gaseous As(CF3)3, name: tris(trifluoromethyl)arsine by r2SCAN-D4//ωB97X-D3(BJ) (remark: this method's mean absolute error is over its lab check's limit) → vertical IE 10.95 eV
gaseous WCl4Br, name: bromotetrachlorotungsten by r2SCAN-D4//ωB97X-D3(BJ) (remark: not checked against measurements) → vertical IE 8.31 eV, adiabatic ionization energy (AIE) 8.25 eV, vertical EA 2.87 eV, EA_ad 3.17 eV, first VDE of the corresponding monoanion 3.31 eV
gaseous Nb(OH)2, name: dihydroxoniobium by ωB97M-V//ωB97X-D3(BJ) (remark: not checked against measurements) → vertical IE 6.97 eV, adiabatic ionization energy (AIE) 6.91 eV, vertical EA 0.45 eV, EA_ad 0.51 eV, first VDE of the corresponding monoanion 0.48 eV
gaseous Rh(MeCp)(C2H4)2, name: bis(ethylene)(methylcyclopentadienyl)rhodium by ωB97M-V//ωB97X-D3(BJ) (remark: not checked against measurements) → vertical IE 7.28 eV, adiabatic ionization energy (AIE) 6.66 eV